DFT results

r²SCAN+rVV10 predicts that BaAgSb in P6₃/mmc has a mean phonon frequency of 92 cm-1, a Debye temperature of the mean phonon frequency of 176 K, a widest phonon gap of 6 cm-1, a zero point energy of 17.0 meV/atom and an isochoric specific heat at 298 K of 0.200 J/(g K).
r2SCAN predicts that CsPO₂N₂H₄ in P4₃2₁2 has a static permittivity of 5.5.
r2SCAN gives palladseite (Pd₁₇Se₁₅) (temperature: 600 K) a frequency below which heat is carried (50%) of 26 cm-1 and a frequency below which heat is carried (90%) of 93 cm-1.
r2SCAN predicts that magnesium metavanadate in C2/m has a highest phonon frequency of 1066 cm-1, a highest longitudinal phonon frequency at gamma of 1066 cm-1, a mean phonon frequency of 415 cm-1, a Debye temperature of the mean phonon frequency of 795 K, a widest phonon gap of 20 cm-1 and a zero point energy of 77.1 meV/atom.
r²SCAN with spin–orbit coupling predicts that wurtzite-stannite Ag₂HgSnS₄ (remark: The undoped crystal's own electrons and holes change the coefficient by 10 μV/K or more up to 10¹⁹ per cm³ at 600 K and up to 10¹⁹ at 900 K, and the second set's often at heavier doping and lower temperature too. Those values, of which some even have their sign reversed, hang on the gap, and on giving electrons and holes the same relaxation time. r2SCAN usually makes a gap too narrow. HSE06 gives these bands a gap of 1.04 eV) has a undoped carriers of each sign (300 K) of 3.1e+15 per cm³, a undoped carriers of each sign (600 K) of 4.1e+17 per cm³ and a undoped carriers of each sign (900 K) of 2.9e+18 per cm³.
r²SCAN+rVV10 predicts that CrSeS in P6₃mc (temperature: 300 K) has a frequency below which heat is carried (50%) of 72 cm-1 and a frequency below which heat is carried (90%) of 126 cm-1.
r²SCAN+U gives Mg₅NiO₆ in C2/m an energy above hull of 4 meV/atom and a density of 4.13 g/cm³.
r²SCAN+rVV10 predicts that Be₂(BO₃)(OH)·H₂O in P1 has a rms displacement at 298 K (B, a) of 0.061 Å, a rms displacement at 298 K (B, b) of 0.061 Å, a rms displacement at 298 K (B, c) of 0.095 Å, a rms displacement at 298 K (O, a) of 0.083 Å, a rms displacement at 298 K (O, b) of 0.086 Å and a rms displacement at 298 K (O, c) of 0.111 Å.